RPBE on r²SCAN geometries predicts that Y on Al's site in Ru2Al3 (space group I4/mmm) (the lowest of the inequivalent sites) (remark: not checked against measurements) has a heat of solution of yttrium (references: bulk Y and bulk Al) of 1.38 eV.
DFT (r2SCAN) gives an Y-for-Ta substitution in trigonal Ta$_2$N (ditantalum nitride) (space group No. 162) (remark: not checked against measurements) a heat of solution of yttrium (references: bulk Y and bulk Ta) of 0.51 eV.
optB86b-vdW on r²SCAN geometries predicts that Zn at a substitutional site in hexagonal Zr (zirconium) (space group No. 194) (remark: not checked against measurements) has an E$_{sol}$(Zn) vs. bulk Zn of -0.22 eV.
DFT (r2SCAN) gives Be on Ir's site in IrSi (space group Pnma) (remark: not checked against measurements) a heat of solution of beryllium (references: bulk Be and bulk Ir) of 1.09 eV.
DFT (r2SCAN) gives a Ta-for-Al substitution in cubic Mo$_3$Al (space group No. 223) (remark: not checked against measurements) a heat of solution of tantalum (references: bulk Ta and bulk Al) of 1.45 eV.
r²SCAN+rVV10 on r²SCAN geometries predicts that an excess Au atom in non-crystalline HfSiO$_4$ (q = +1 e, Fermi level in mid-gap, arithmetic mean over the global-minimum sites of the cells) (remark: not checked against measurements; a learned potential made the glass) has a solution energy with bulk gold as the reference state of 1.59 eV and a solution energy relative to a free gold atom of -2.23 eV.
RPBE on r²SCAN geometries gives an Ag-for-Mo substitution in hexagonal MoP (molybdenum phosphide) (space group No. 187) (chemical potentials bounded by the elemental phases or spontaneous vacancy formation, competing compounds not considered) (remark: not checked against measurements) a dissolution energy of Ag from bulk Ag (Mo-rich) of 3.20 eV and a dissolution energy of Ag from bulk Ag (P-rich) of 1.94 eV.
optB86b-vdW on r²SCAN geometries predicts that a Si-for-Ir substitution in tetragonal IrO$_2$ (iridium oxide) (space group No. 136) (chemical potentials bounded by the elemental phases or spontaneous vacancy formation, competing compounds not considered) (remark: not checked against measurements) has a dissolution energy of Si from bulk Si (Ir-rich) of -4.57 eV and a dissolution energy of Si from bulk Si (O-rich) of -7.41 eV.
RPBE on rescaled r²SCAN geometries predicts that O trapped at a vacancy of Zr in hexagonal ZrB$_2$ (zirconium diboride) (space group No. 191) (O coordination: 2 B, incl. E$_f$(V_Zr) vs. elemental Zr, O source: O$_2$ gas) (remark: not checked against measurements) has an energy of solution ΔE$_{sol}$ (ZPE not included) of 4.98 eV and a solution energy including r2SCAN zero-point energy of 5.03 eV.
PBEsol on r²SCAN geometries gives an excess Co atom in non-crystalline ZrO$_2$ (q = +1 e, Fermi level in mid-gap, arithmetic mean over the global-minimum sites of the cells) (remark: not checked against measurements; a learned potential made the glass) a solution energy with bulk cobalt as the reference state of 1.15 eV and a solution energy relative to a free cobalt atom of -4.67 eV.
PBEsol on r²SCAN geometries predicts that a Ga-for-N substitution in hexagonal Ti$_2$AlN (space group No. 194) (remark: not checked against measurements) has a Ga impurity formation energy, referenced to bulk Ga and N$_2$ of 7.09 eV.
RPBE on r²SCAN geometries gives an interstitial Cu atom in hexagonal TaN (tantalum nitride) (space group No. 189) (remark: not checked against measurements; may not be converged with the cell's size; it pushes an atom of N off its site) an E$_{sol}$(Cu) vs. bulk Cu of 6.72 eV.
r²SCAN+rVV10 gives one H2 molecule in SnO$_2$ (amorphous) (lowest-energy solute site in one amorphous cell, centred 2.32 Å from the nearest atom of the solute-free host, minimum solute–host separation r(H–O) = 2.01 Å) (remark: not checked against measurements; a learned potential made the glass; for the intact gas, which may also react with the glass) a ΔE$_{sol}$ (free gas → dissolved state, negative if exothermic) of 0.24 eV and a zero-point energy (ZPE) contribution to the energy of solution of 0.17 eV.
DFT (r2SCAN) gives Cl trapped at a vacancy of Nb in tetragonal NbAl$_3$ (niobium trialuminide) (space group No. 139) (Cl coordination: 8 Al, incl. E$_f$(V_Nb) vs. elemental Nb, Cl source: Cl$_2$ gas) (remark: not checked against measurements) an energy of solution ΔE$_{sol}$ (ZPE not included) of 3.25 eV and a ZPE-corrected solution energy of 3.27 eV.
optB86b-vdW on r²SCAN geometries gives interstitial Sb in Mo2C (space group Pbcn) (remark: not checked against measurements) an E$_{sol}$(Sb) vs. bulk Sb of 7.24 eV.
RPBE on r²SCAN geometries gives a Zr-for-Ni substitution in trigonal Ni$_2$Al$_3$ (space group No. 164) (remark: not checked against measurements) a heat of solution of zirconium (references: bulk Zr and bulk Ni) of 2.49 eV.